When N occupying the oxygen site in underdense a-InGaZnO4 (ρ = 5.24 g cm⁻³) (at an O position whose bonds measured 1.80 and 1.87 Å to Ga and 1.95 Å to Zn before the defect was introduced) is calculated with HISS (remark: a learned potential made the glass; not checked against measurements, and a related check on crystals missed; one site in one model), the reaction energy for filling the oxygen vacancy with ½N2 (charge state 0 → -1, Fermi level at the CBM, negative if favorable) is -0.23 eV and the reaction energy for filling the oxygen vacancy with ½N2 (charge state +2 → -1, Fermi level at the CBM, negative if favorable) is -0.47 eV.